Simulation summary

the gas-phase protolysis TaCl2F3 + HCl → TaCl3F2 + HF by ωB97X-D3(BJ) → distance between the newly bonded Ta and Cl atoms in the first product 2.27 Å, Ta-Cl Mayer BO (bond formed, product 1) 1.20, net atomic charge of Ta in the first product by Hirshfeld partitioning 0.74 e, distance between the newly bonded H and F atoms in the second product 0.93 Å, second-product Mayer bond order for the newly created H–F bond 0.97